Calculated properties

Ca2Ir2Zn3In (Cm) by r2SCAN => imaginary part of the interband dielectric function at 0.5 eV 72, imaginary part of the interband dielectric function at 0.75 eV 45, imaginary part of the interband dielectric function at 1 eV 32, imaginary part of the interband dielectric function at 1.25 eV 25, imaginary part of the interband dielectric function at 1.5 eV 28, imaginary part of the interband dielectric function at 2 eV 20
Heusler Ru2TiGa (Fm-3m) by r2SCAN => imaginary part of the interband dielectric function at 0.5 eV 47, imaginary part of the interband dielectric function at 0.75 eV 5.6, imaginary part of the interband dielectric function at 1 eV 19, imaginary part of the interband dielectric function at 1.25 eV 9.7, imaginary part of the interband dielectric function at 1.5 eV 8.9, imaginary part of the interband dielectric function at 2 eV 21